Within r2SCAN with HSE06's shift, Hf–La–Ti–O glass (15.3 at.% Hf, 13.9 at.% La, 6.4 at.% Ti and 64.3 at.% O) (remark: a learned potential made the glass) is found to have a theoretical optical gap E_opt from Tauc extrapolation of 4.64 eV and a n(633 nm) of 2.098.
amorphous Si50K26P18Mg6 oxide was studied in r2SCAN with HSE06's shift (remark: a learned potential made the glass), where its theoretical optical gap E_opt from Tauc extrapolation equals 6.68 eV and its n(633 nm) equals 1.482.